Simulation summary

When CrGeF<sub>6</sub> (space group R-3) is calculated with r²SCAN, the formation enthalpy is -2.69 eV/atom.

When Zn (space group R-3m) is calculated with PBEsol, the ρ<sub>ph</sub>(300 K) in the ab plane is 7.072 μΩ·cm, the 300 K lattice-scattering resistivity along c is 9.254 μΩ·cm, the electron-phonon coupling constant λ is 0.708 and the conduction-electron mean free path at room temperature is 9.977 nm. In experiments on Zn (P63/mmc), the resistivity is 6.06 μΩ cm (single crystal, along c, 298 K) and the electron–phonon coupling constant is 0.38 (by McMillan's formula, from Tc and Debye temperature, mu* = 0.1). In experiments on Zn (hexagonal, P63/mmc), the resistivity is 5.9 μΩ cm (single crystal, in the basal plane, 298 K).

When AlCrS<sub>3</sub> (space group Cmc2<sub>1</sub>) is calculated with HSE06, the computed E<sub>gap</sub> is 2.10 eV.

We ran PBEsol on LaAlTa2O8 (space group Cmmm) and found that its volume is 12.4 Å^3/atom.

We ran PET-OMAD-S (machine-learned potential) on half-Heusler IrHfSb (remark: without LO-TO splitting) and found that its highest phonon wavenumber at q = 0 (without LO–TO splitting) is 163 cm⁻¹.

When Rh4NiPtAl6 (space group I4/mmm) is calculated with HSE06, the volume is 13.1 Å^3/atom.

We ran r²SCAN on AgRbH<sub>2</sub>Br<sub>4</sub> (space group I222) and found that its volume is 28.0 Å^3/atom.

We ran vdW-DF3-opt1 on PdPtCo<sub>2</sub>Si<sub>2</sub> (space group P4mm) (ε_[110] = +2.25%, uniaxial) and found that its computed E<sub>gap</sub> is 0.00 eV.